Simulation summary

1. vacuum-separated HfO₂ (001) slab containing 4 cation planes and constructed from the non-centrosymmetric orthorhombic structure (space group Pca2_1), polarization along c, 1 F⁻ adsorbed on the positive surface and 1 O replaced by F on the negative surface per 26 Å² cell: HSE06 on r²SCAN+rVV10 geometries (remark: not checked against measurements; the k-mesh can miss a band edge) electron affinity of the P+ face measured from the bulk EC 1.49 eV, electron affinity (EA) based on the bulk conduction band edge, on the face with negative polarisation charge 2.58 eV
2. freestanding ZrO₂ membrane with (100) faces and 8 cation layers, derived from the tetragonal P42/nmc polymorph, hkl for a 3.6 × 3.6 × 5.2 Å cell, surface substitution of 1 × (2 N for 3 O) per 37 Å² cell per side: HSE06 on r²SCAN+rVV10 geometries (remark: not checked against measurements; it may have no barrier to the lower form; only metastable; the k-mesh can miss a band edge) Eea relative to the bulk conduction-band edge (mean of both sides) 1.34 eV